Calculated properties

gas-phase reaction Ru(chd)(CO)2 + SiF(OH)(OSiH3)2 → RuH(OSiF(OSiH3)2)(chd)(CO)2, second reactant: a molecular model of a silanol beside a fluoride; surface modeled: silica; chd: 1,3-cyclohexadiene by ωB97X-D3(BJ) (remark: the path may end in a higher isomer of the product) -> Hirshfeld charge on Ru in the product 0.37 e
diamond cubic Si (Fd-3m), interstitial Zr, charge +1, spin 3/2, about Td symmetry, nucleus: Si with 4 Si at 2.34 to 2.36 Å, 4.54 Å from the atom with the most spin, mean of 12 alike by hybrid DFT (HSE06) (remark: the isotropic part lacks core polarization) -> isotropic ²⁹Si hyperfine parameter A_iso -4.05 MHz, anisotropic ²⁹Si hyperfine constant b (A∥ = a + 2b) -0.10 MHz